First-principles data

Calculations on GaAl2B2As5 (R3m, no. 160) (on the lattice of InAl2B2As5) with DFT-PBEsol yield a calculated energy gap of 0.18 eV.

With PBEsol+DMFT, we obtain for IrRu (Pmma, no. 51) a maximum dynamically screened moment of a d shell in the paramagnetic state of 0.118 μ_B, a largest instantaneous d-electron local moment of 1.579 μ_B and a quasi-particle mass in units of the bare band mass of 1.110.